Simulation summary

* C substituting for Si close to the interface of SiO2 with the polar 4H-SiC surfaces, 6.4 Å into the 4H-SiC from its (000-1) carbon-face interface with SiO2 (interface 2): HISS (remark: one site in one model; shallow levels aren't counted) stable charge across the gap of 4H-SiC 0.00 e
* near-interface oxygen interstitial in Al2O3/4H-SiC(0001), 4.6 Å into the amorphous Al2O3 from interface 2, the C face, (000-1), of 4H-SiC against Al2O3, bonded to 3 Al at charge -2: r²SCAN (remark: one site in one model; shallow levels aren't counted) stable charge across the gap of 4H-SiC -2 e